First-principles data

compound	symmetry	case	functional	result
RhIr2B2	P21/m	193Ir Mössbauer spectrum	r2SCAN meta-GGA	average isomer shift relative to Ir metal -0.53 mm/s
Cs2VH4F10	P21/c	-	r2SCAN+U	net magnetization 0.06 μ_B/atom
CsCaInSe3	Cmcm	-	r2SCAN+rVV10	E_f -1.50 eV atom⁻¹
Tl3Mg2UTe6	C2/m	-	r2SCAN+rVV10	B/G ratio 2.05; speed of sound (longitudinal) 2.86 km s⁻¹; shear wave velocity 1.56 km s⁻¹; average sound velocity 1.74 km s⁻¹; Debye temperature (Θ_D) 163 K; κ_min 0.33 W/(m K)